Calculated properties

- CrTiN2 [P4/mmm, tetragonal], (110)-oriented surface, d_slab = 6.2 Å: SevenNet-0 (machine-learned potential) surface energy γ 0.9 J m-2
- L11 NiCu [R-3m], (10-10) surface, 3.5 Å film: GGA-PBEsol density of electronic states g(E) within roughly 0.2 eV on either side of the Fermi level 1.437 states/eV per atom
- ZnCdS2 [R3m, rhombohedral], (11-20)-oriented surface, d_slab = 9.9 Å: r²SCAN E_vac − E_CBM 3.9 eV
- NbTiO4 [I-4m2, tetragonal], (100)-oriented surface, d_slab = 7.8 Å: LDA (remark: doubtful: it includes the strain energy of another functional's geometry) surface energy γ 0.9 J m-2